Simulation summary

compound & symmetry & system & functional & remark & ¹⁷O hyperfine coupling (A$_{xx}$ + A$_{yy}$ + A$_{zz}$)/3 [MHz] & anisotropic ¹⁷O hyperfine coupling constant b (A∥ = a + 2b) [MHz] & e²qQ/h for ¹⁷O [MHz] & ∫(ρ↑ − ρ↓) dV over the atom's Voronoi cell [electrons] \\
\hline
alpha-quartz SiO$_{2}$ & P3$_{2}$21, trigonal & Cd$_\text{Si}$, charge +1, spin 3/2, about C1 symmetry, nucleus: O with 1 Si at 1.59 Å and 1 Cd at 2.02 Å, 2.58 Å from the atom with the most spin & PBEsol on HSE06 geometries & a lower, rearranged state exists & -14.3 & -10.1 & 2.72 & 0.235 \\